DFT results

Q: What does MACE-MPA-0 (machine-learned potential) give for Mg2CuZnO4 (space group No. 47)?
A: The formation energy from the elements is -1.91 eV per atom.

Task: estimate the MACE-MPA-0 (machine-learned potential) result for PdNiGe2 (space group No. 31).
Answer: formation energy from the elements -0.34 eV per atom

Task: estimate the r2SCAN result for a two-dimensional (2D) nanosheet of AlIn5Te3Se3.
Answer: formation energy from the elements -0.57 eV per atom

Task: estimate the SevenNet-0 (machine-learned potential) result for SnGeSi6O16 (space group C2).
Answer: formation energy from the elements -2.50 eV per atom

Task: estimate the PET-OMat-S (machine-learned potential) result for Ni3Ga (space group No. 221).
Answer: formation energy from the elements -0.28 eV per atom

Q: What does r2SCAN give for Ga6AlIn5As3Sb9 (space group No. 8)?
A: The formation energy from the elements is -0.27 eV per atom.

Task: estimate the PBEsol result for CuInHfO4 (space group Imma) (remark: doubtful: a reported test of magnetic order or of stability may not show what is said of it).
Answer: formation energy from the elements -2.04 eV per atom

Task: estimate the PBEsol result for Al6P2SbAs3 (space group No. 8) (remark: doubtful: it includes the strain energy of another functional's geometry).
Answer: formation energy from the elements -0.40 eV per atom

Task: estimate the MACE-MPA-0 (machine-learned potential) result for SnSi3 (space group P-3m1).
Answer: formation energy from the elements 0.13 eV per atom

Q: What does r2SCAN give for PtNiCu2 (space group No. 12) (remark: doubtful: it includes the strain energy of another functional's geometry)?
A: The formation energy from the elements is -0.09 eV per atom.

Task: estimate the SevenNet-l3i5+D3(BJ) (machine-learned potential) result for PbMgO2 (space group P4/nmm).
Answer: formation energy from the elements -1.64 eV per atom

Task: estimate the PBEsol result for Hf3TaTi4Si8 (space group No. 6).
Answer: formation energy from the elements -0.81 eV per atom

Q: What does PBE give for FeCoNi2 (space group No. 47) (remark: doubtful: it includes the strain energy of another functional's geometry)?
A: The formation energy from the elements is 0.03 eV per atom.

Q: What does PBE give for ordered Cd0.25Zn0.75S0.5Se0.5 (space group No. 156)?
A: The formation energy from the elements is -0.70 eV per atom.

Q: What does r2SCAN give for ordered Sn0.5Ge0.5Bi2Te4 (space group No. 12) (remark: doubtful: it includes the strain energy of another functional's geometry)?
A: The formation energy from the elements is -0.23 eV per atom.

Task: estimate the PBE result for Na3CuI4 (space group No. 215).
Answer: formation energy from the elements -1.03 eV per atom

Q: What does LDA give for Hg2ZnSeTe2 (space group No. 119) (remark: doubtful: it includes the strain energy of another functional's geometry)?
A: The formation energy from the elements is -0.13 eV per atom.

Q: What does PBE give for ordered Mg0.375Zn0.25Cd0.375S (space group No. 6) (remark: doubtful: it includes the strain energy of another functional's geometry)?
A: The formation energy from the elements is -0.95 eV per atom.

Q: What does revPBE give for ordered In0.5Ga0.5P0.25As0.75 (space group No. 5) (remark: doubtful: it includes the strain energy of another functional's geometry)?
A: The formation energy from the elements is -0.29 eV per atom.

Task: estimate the MACE-MPA-0 (machine-learned potential) result for In3PAsSb (space group No. 156).
Answer: formation energy from the elements -0.16 eV per atom

Task: estimate the PET-OMat-S (machine-learned potential) result for Pd2InSb (space group No. 31).
Answer: formation energy from the elements -0.46 eV per atom

Task: estimate the PET-OMAD-S (machine-learned potential) result for Si5Ge4Sn (space group R3m).
Answer: formation energy from the elements 0.06 eV per atom

Q: What does MACE-MPA-0 (machine-learned potential) give for MgHg3O4 (space group P3m1)?
A: The formation energy from the elements is -0.89 eV per atom.

Q: What does LAK give for InGaAlAs3 (space group No. 25) (remark: doubtful: it includes the strain energy of another functional's geometry)?
A: The formation energy from the elements is -0.48 eV per atom.